At the PBEsol+DMFT level, VPd5Te [#123] (uniaxial strain ε = -1.5% along [001]) shows a long-time d-shell moment in the paramagnet (maximum over sites) of 2.198 μ_B and a highest instantaneous on-site magnetic moment of the d electrons of 2.675 μ_B.